Calculated properties

Calculations on a Zn atom (bonded to 4 O; 2.56 Å from the defect) at an O vacancy holding one H (charge +1; as H on metal; the missing O was bonded to 2 Ga and 1 Zn; nearest metals Zn at 2.0 Å, Ga at 2.5 Å, Ga at 3.3 Å, In at 3.6 Å and In at 3.7 Å) in InGaZnO₄ in a low-density amorphous state at 4.75 g/cm³ with DFT (r2SCAN) (remark: such values missed their lab check; a learned potential made the glass; includes a lasting rearrangement of the glass) yield a QCC C_Q for Zn-67 of 29.7 MHz and an asymmetry parameter η of the electric field gradient tensor of 0.73.